Simulation summary

| Formula | Space group | Theory | Result |
|---|---|---|---|
| Rb2PdPtO4 (rubidium palladium platinum oxide) | Pm | r²SCAN | a-axis lattice constant 4.785 Å; b 5.982 Å; cell parameter along the c axis 6.467 Å |
| FeNi14Si | P4/mmm | r²SCAN | a-axis lattice constant 4.938 Å; cell parameter along the c axis 6.937 Å |